[rev-vdW-DF2] formation of AlH* and N(CH3)3* from AlH(N(CH3)3)* on the (110)-oriented W surface (remark: this method missed its lab check): Ea from the adsorbed reactant = 1.13 eV